{"formula": "anatase O2Ti", "case": "vacant Ti site, M_tot = 1 μ_B at q = -1, M_tot = 0 μ_B at q = -2, metastable state at q = -2", "xc": "HISS", "remark": "one charge is never the lowest (negative U); such values missed their lab check", "E_abs for electron photoemission to the conduction band from q = -2 (vertical) [eV]": 3.28}
{"formula": "monoclinic HfO2", "sg": "P21/c", "case": "Bi on Hf's site, charge 0, spin 1/2, about C1 symmetry, nucleus: O with 2 Hf at 2.03 to 2.11 Å and 1 Bi at 2.13 Å, 2.13 Å from the atom with the most spin", "xc": "r2SCAN on HSE06 geometries", "remark": "this charge is never the stable one", "electric quadrupole interaction constant eQV_zz/h of O-17 [MHz]": -3.79, "net spin within the atom's Voronoi cell [electrons]": 0.104}
{"formula": "SiH3SiHSiH3 adsorbed on Ni/Si-terminated NiSi(111) precovered with 1.9 Me-amd per nm²", "case": "1.54 nm² cell, Me-amd: N,N'-dimethylacetamidinate", "xc": "optB88-vdW//rev-vdW-DF2", "remark": "the same calculation in rev-vdW-DF2 missed its lab check on clean surfaces; the layer rearranges into a higher form than its reference, and a lower one may exist; the search may have missed a lower arrangement of the layer", "formation energy relative to SiH4(g) and H2(g) [eV]": -1.09}
{"formula": "transition state of the gas-phase protolysis NiCp(NO) + HCl → NiCl(NO) + CpH", "case": "on the singlet potential energy surface", "xc": "ωB97X-D3(BJ)", "remark": "spin-contaminated", "r_H–C (forming bond) [angstrom]": 1.83, "Mayer's bond order for the nascent hydrogen-carbon bond": 0.14}
{"formula": "a-Ga-Zn-O (cation ratio Ga:Zn = 1:5)", "case": "Zn atom (bonded to 4 O at 1.92 to 2.07 Å) (the lower in coupling of 2 such), pristine, quenched model 5", "xc": "HSE06 on r2SCAN geometries", "remark": "such values missed their lab check; a learned potential made the glass", "⁶⁷Zn NQCC (C_Q) [MHz]": 17.3}
{"formula": "cubic diamond (C)", "case": "interstitial As, charge state +2, 1 unpaired electron", "xc": "PBEsol (partly with r2SCAN force constants) + T-matrix", "remark": "not checked against measurements; leaves out scattering by the defect's spin or reorientation; from a small supercell, whose images affect the defect strongly", "frequency of the lowest phonon-scattering resonance, sharp or broad, determined from scattering phase shifts [THz]": 6.3}
{"formula": "amorphous InGaZnO4 cooled from the melt at 270 K/ps", "case": "O atom (bonded to 3 In and 1 Zn; 2.60 Å from the defect) at an O vacancy with one H 4.0 Å away (charge +1; as H on metal; the missing O was bonded to 1 In and 2 Zn; the metals nearest to the vacant site are Zn at 1.8 Å, In at 2.2 Å, Zn at 2.3 Å, In at 2.8 Å and Ga at 3.1 Å)", "xc": "DFT-r2SCAN", "remark": "such values missed their lab check; a learned potential made the glass; includes a lasting rearrangement of the glass", "¹⁷O QCC (C_Q) [MHz]": 1.88, "asymmetry ηQ of the quadrupole coupling tensor": 0.70}
{"formula": "(2×1) O overlayer of 0.5 ML coverage on W(110), O in threefold hollows", "case": "recoil ejection of W from the surface, θ = 0° kick along the outward normal to W, anchored by 10 W-W and 2 W-O bonds, 1.14 Å below the highest atom, 1.13 nm² cell, 0 K", "xc": "RPBE on r2SCAN geometries", "remark": "the same calculation in r2SCAN missed its lab check on differences between elements' cohesive energies; the free atom's calculated spin isn't the real one's", "unrelaxed binding energy of W (cost of removal as a neutral atom, all atoms fixed) [eV]": 10.36}
{"formula": "substrate-free HfO2 film 6 cation layers thick, cut parallel to the (001) plane of the monoclinic P21/c crystal", "case": "bare 2×1 supercell of 53 Å² with 1 Ti substituting for Hf, dopants in the surface cation layer", "xc": "one-shot HSE06 on r2SCAN+rVV10 orbitals and geometries", "remark": "not checked against measurements; includes a lasting rearrangement of the host", "solution energy with chemical potentials set by rutile TiO2 and m-HfO2 [eV per Ti]": -0.664}
{"formula": "oxygen interstitial near the heterointerface of an amorphous HfO2 film on amorphous InGaZn4O7", "case": "depth of 4.0 Å in amorphous InGaZn4O7 from interface 2, 1 O neighbor(s) in charge state +2, 4 Zn neighbor(s) in charge state -2", "xc": "HISS", "remark": "one site in one model; the same calculation in HSE06 missed its lab check", "Hubbard U of the defect level, U_eff, with q = -1 as the middle charge state [eV]": -0.79}
{"formula": "bare TiN(100)", "case": "C atom (in C4H12NSi; bonded to 2 H, N and C; one of 2 alike) of the adsorbed product of the step SiH2(NEt2)2 → SiH2(NEt2)* + NEt2*, coverage 0.86 per nm²", "xc": "PBEsol ΔSCF on r2SCAN+rVV10 geometries", "remark": "not checked against measurements; the program warned about the relaxation's electronic state; the product may have lower forms; the hole is probably overscreened in this small cell", "core-level C 1s binding-energy shift (relative to C bonded to 2 H, N and C in gaseous SiH2(NEt2)2, after adding the adsorbate-free surface's work function) [eV]": -1.35}
{"formula": "a-In-Zn-O (cation ratio In:Zn = 1:5)", "case": "O atom (neighbours Zn at 2.07 Å (which has 4 O), In at 2.11 Å (4 O), In at 2.12 Å (4 O), Zn at 2.23 Å (4 O); 2.32 Å from the defect) at an O vacancy (charge +2; the missing O was bonded to 3 In and 1 Zn; nearest metals In at 2.3 Å, In at 2.4 Å, In at 2.7 Å, Zn at 2.8 Å and Zn at 3.2 Å), broadened by 1 eV, energy scale aligned to the experimental peak of ZnO", "xc": "r2SCAN with half a core hole", "remark": "not checked against measurements; a learned potential made the glass", "O K-edge absorption cross section at the 1st of 3 peaks [Mb]": 1.15, "O K-edge absorption cross section at the 2nd of 3 peaks [Mb]": 1.08, "maximum cross-section of the 3rd of 3 peaks in the O K-edge absorption spectrum [Mb]": 0.47}
{"formula": "HfO4Zr", "sg": "No. 7", "case": "defect pair of Y replacing Zr and La replacing Zr, polar orthorhombic phase, Hf and Zr in alternate (001) planes, charge -1, spin 1/2, about C1 symmetry, nucleus: O with 1 Zr at 2.12 Å, 2 Hf at 2.13 to 2.24 Å and 1 La at 2.44 Å, 4.64 Å from the atom with the most spin", "xc": "DFT-HSE06", "remark": "this charge is never the stable one", "¹⁷O isotropic hyperfine coupling constant [MHz]": -3.81, "anisotropic ¹⁷O hyperfine coupling constant b (A∥ = a + 2b) [MHz]": -2.90, "electric quadrupole interaction constant eQV_zz/h of O-17 [MHz]": -1.58, "asymmetry of the EFG tensor": 0.77, "net spin within the atom's Voronoi cell [electrons]": 0.016, "net s-electron spin within the atom's projector augmented-wave sphere [electrons]": 0.001}
{"formula": "F-covered Au(111) at a coverage of 20.6 F atoms/nm², starting from the clean surface", "case": "removal of one surface atom as AuF(g), 0.87 nm² slab cell", "xc": "rev-vdW-DF2//r2SCAN+rVV10", "remark": "not checked against measurements; a rebuilt layer, which a real surface needn't reach; an upper bound", "minimum removal energy over the sites sampled, any ligands coming from the surface [eV]": 2.88}
{"formula": "V_N defect in the interface region of SiO2 on GaN(1-100)", "case": "4.4 Å inside the GaN layer from interface no. 1, 4-fold Ga coordination", "xc": "TASK", "remark": "one site in one model; a metastable level in HSE06; the same calculation in HSE06 missed its lab check", "trap energy ET − EV for the +3/+2 transition, with respect to the GaN valence band [eV]": 0.00}
{"formula": "gaseous MoCp(NO)", "case": "name: (cyclopentadienyl)(nitrosyl)molybdenum", "xc": "G0W0@ωB97X-D3(BJ)//ωB97X-D3(BJ)", "remark": "not checked against measurements; a ground state's spin is unsure; spin-contaminated", "EB of occupied level 1 (numbered from the HOMO, degenerate levels grouped) [eV]": 6.7, "EB of occupied level 2 (numbered from the HOMO, degenerate levels grouped) [eV]": 7.3, "EB of occupied level 3 (numbered from the HOMO, degenerate levels grouped) [eV]": 7.7, "EB of occupied level 4 (numbered from the HOMO, degenerate levels grouped) [eV]": 7.8, "EB of occupied level 5 (numbered from the HOMO, degenerate levels grouped) [eV]": 8.0, "EB of occupied level 6 (numbered from the HOMO, degenerate levels grouped) [eV]": 9.6}